We ran rev-vdW-DF2 on the band of the bend of SiH bonded to two Cl and Ge (the higher in wavenumber of 2 such; one mode per cell) at the reacting site after the step SiH2Cl2(g) → SiHCl2* + H* (at two bonded surface atoms (bare Ge and bare Ge)) on otherwise H-passivated (110) surface of Si (1.3 nm² cell) (remark: not checked against measurements; the product may have lower forms) and found that its infrared intensity per cell for polarization perpendicular to the surface is 0.2 km/mol.
We ran DFT (PBEsol) on the band of the O-H stretch of weakly hydrogen-bonded OH bonded to Si (3 modes per cell) at the reacting site before the step O-H* + Si(nPr)(OMe)3 → O-Si(nPr)(OMe)2* + MeOH on α-cristobalite SiO2(101) with 4.9 single silanols per nm² (1.6 nm² cell) (remark: not checked against measurements; rough, from few k-points) and found that its IR band intensity per simulation cell (sum over both field directions parallel to the surface) is 1600 km/mol.